Relaxed structures from a DFT study of the step H2 → H* + H* (H2 dissociates at a bond to H) on bare Rh(111)

They can include metastable forms, forms that only their symmetry keeps from distorting, and reference structures, such as a clean host or a free molecule. Many lattices were held, and may come from another functional. Learned potentials proposed many of the starting structures, and made any amorphous part.

A slab (2 H and 64 Rh atoms), relaxed in r2SCAN+rVV10 with the first 32 atoms held:
66
Lattice="10.7142 0 0 -5.3571 9.2788 0 0 0 17" pbc="T T F"
Rh 0 1.546 4.75
Rh 2.679 1.546 4.75
Rh 5.357 1.546 4.75
Rh 8.036 1.546 4.75
Rh -1.339 3.866 4.75
Rh 1.339 3.866 4.75
Rh 4.018 3.866 4.75
Rh 6.696 3.866 4.75
Rh -2.679 6.186 4.75
Rh 0 6.186 4.75
Rh 2.679 6.186 4.75
Rh 5.357 6.186 4.75
Rh -4.018 8.506 4.75
Rh -1.339 8.506 4.75
Rh 1.339 8.506 4.75
Rh 4.018 8.506 4.75
Rh 1.339 0.773 6.937
Rh 4.018 0.773 6.937
Rh 6.696 0.773 6.937
Rh 9.375 0.773 6.937
Rh 0 3.093 6.937
Rh 2.679 3.093 6.937
Rh 5.357 3.093 6.937
Rh 8.036 3.093 6.937
Rh -1.339 5.413 6.937
Rh 1.339 5.413 6.937
Rh 4.018 5.413 6.937
Rh 6.696 5.413 6.937
Rh -2.679 7.732 6.937
Rh 0 7.732 6.937
Rh 2.679 7.732 6.937
Rh 5.357 7.732 6.937
Rh 2.678 0.003 9.095
Rh 5.356 0.008 9.102
Rh 8.027 0.006 9.1
Rh 10.708 0.002 9.091
Rh 1.337 2.32 9.093
Rh 4.02 2.322 9.1
Rh 6.69 2.322 9.106
Rh 9.366 2.321 9.094
Rh -0.003 4.641 9.093
Rh 2.677 4.64 9.091
Rh 5.355 4.637 9.1
Rh 8.029 4.638 9.094
Rh -1.341 6.962 9.095
Rh 1.336 6.963 9.092
Rh 4.015 6.962 9.094
Rh 6.692 6.96 9.092
Rh -0.006 1.549 11.25
Rh -1.348 3.871 11.249
Rh -2.686 6.193 11.249
Rh 2.67 6.193 11.249
Rh 2.652 1.541 11.256
Rh 5.318 1.539 11.315
Rh 8.068 1.555 11.285
Rh 1.326 3.866 11.252
Rh 3.973 3.894 11.281
Rh 6.712 3.902 11.284
Rh -0.01 6.184 11.251
Rh 5.349 6.206 11.256
Rh -4.027 8.51 11.25
Rh -1.364 8.499 11.257
Rh 1.333 8.474 11.277
Rh 4.023 8.502 11.257
H 6.687 0.757 12.247
H 5.321 3.124 12.248

A slab (2 H and 64 Rh atoms), relaxed in rev-vdW-DF2 with the first 32 atoms held:
66
Lattice="10.7142 0 0 -5.3571 9.2788 0 0 0 17" pbc="T T F"
Rh 0 1.546 4.75
Rh 2.679 1.546 4.75
Rh 5.357 1.546 4.75
Rh 8.036 1.546 4.75
Rh -1.339 3.866 4.75
Rh 1.339 3.866 4.75
Rh 4.018 3.866 4.75
Rh 6.696 3.866 4.75
Rh -2.679 6.186 4.75
Rh 0 6.186 4.75
Rh 2.679 6.186 4.75
Rh 5.357 6.186 4.75
Rh -4.018 8.506 4.75
Rh -1.339 8.506 4.75
Rh 1.339 8.506 4.75
Rh 4.018 8.506 4.75
Rh 1.339 0.773 6.937
Rh 4.018 0.773 6.937
Rh 6.696 0.773 6.937
Rh 9.375 0.773 6.937
Rh 0 3.093 6.937
Rh 2.679 3.093 6.937
Rh 5.357 3.093 6.937
Rh 8.036 3.093 6.937
Rh -1.339 5.413 6.937
Rh 1.339 5.413 6.937
Rh 4.018 5.413 6.937
Rh 6.696 5.413 6.937
Rh -2.679 7.732 6.937
Rh 0 7.732 6.937
Rh 2.679 7.732 6.937
Rh 5.357 7.732 6.937
Rh 2.675 0.004 9.107
Rh 5.354 0.008 9.114
Rh 8.026 0.007 9.112
Rh 10.706 0.004 9.104
Rh 1.335 2.322 9.105
Rh 4.017 2.324 9.112
Rh 6.688 2.323 9.118
Rh 9.365 2.322 9.106
Rh -0.006 4.642 9.105
Rh 2.675 4.641 9.103
Rh 5.352 4.64 9.112
Rh 8.027 4.64 9.106
Rh -1.344 6.964 9.107
Rh 1.333 6.964 9.104
Rh 4.012 6.964 9.106
Rh 6.69 6.962 9.105
Rh 2.653 1.543 11.277
Rh 5.32 1.539 11.331
Rh -0.007 1.551 11.271
Rh 8.065 1.555 11.301
Rh -1.347 3.871 11.271
Rh 1.327 3.868 11.274
Rh 3.976 3.893 11.298
Rh 6.711 3.9 11.301
Rh -2.686 6.194 11.272
Rh -0.009 6.186 11.273
Rh 2.67 6.192 11.271
Rh 5.348 6.206 11.276
Rh -4.027 8.511 11.272
Rh -1.363 8.5 11.277
Rh 1.333 8.477 11.293
Rh 4.021 8.504 11.277
H 6.688 0.756 12.29
H 5.323 3.123 12.291

A slab (2 H and 64 Rh atoms), relaxed in PBEsol with the first 32 atoms held:
66
Lattice="10.7142 0 0 -5.3571 9.2788 0 0 0 17" pbc="T T F"
Rh 0 1.546 4.75
Rh 2.679 1.546 4.75
Rh 5.357 1.546 4.75
Rh 8.036 1.546 4.75
Rh -1.339 3.866 4.75
Rh 1.339 3.866 4.75
Rh 4.018 3.866 4.75
Rh 6.696 3.866 4.75
Rh -2.679 6.186 4.75
Rh 0 6.186 4.75
Rh 2.679 6.186 4.75
Rh 5.357 6.186 4.75
Rh -4.018 8.506 4.75
Rh -1.339 8.506 4.75
Rh 1.339 8.506 4.75
Rh 4.018 8.506 4.75
Rh 1.339 0.773 6.937
Rh 4.018 0.773 6.937
Rh 6.696 0.773 6.937
Rh 9.375 0.773 6.937
Rh 0 3.093 6.937
Rh 2.679 3.093 6.937
Rh 5.357 3.093 6.937
Rh 8.036 3.093 6.937
Rh -1.339 5.413 6.937
Rh 1.339 5.413 6.937
Rh 4.018 5.413 6.937
Rh 6.696 5.413 6.937
Rh -2.679 7.732 6.937
Rh 0 7.732 6.937
Rh 2.679 7.732 6.937
Rh 5.357 7.732 6.937
Rh 2.676 0.003 9.077
Rh 5.355 0.007 9.082
Rh 8.028 0.005 9.081
Rh 10.708 0.003 9.074
Rh 1.336 2.322 9.075
Rh 4.018 2.322 9.081
Rh 6.691 2.322 9.086
Rh 9.367 2.322 9.074
Rh -0.004 4.642 9.075
Rh 2.675 4.641 9.072
Rh 5.354 4.639 9.082
Rh 8.029 4.64 9.074
Rh -1.343 6.963 9.076
Rh 1.335 6.963 9.072
Rh 4.014 6.962 9.075
Rh 6.691 6.961 9.075
Rh 2.654 1.544 11.215
Rh -0.007 1.551 11.21
Rh 8.067 1.554 11.238
Rh -1.349 3.872 11.208
Rh 1.326 3.87 11.211
Rh 3.975 3.893 11.236
Rh 6.711 3.9 11.238
Rh -2.687 6.194 11.209
Rh -0.01 6.187 11.21
Rh 2.668 6.193 11.209
Rh 5.348 6.206 11.214
Rh -4.028 8.512 11.21
Rh -1.363 8.502 11.214
Rh 1.333 8.479 11.23
Rh 4.023 8.503 11.215
Rh 5.323 1.541 11.269
H 6.69 0.758 12.203
H 5.324 3.123 12.204
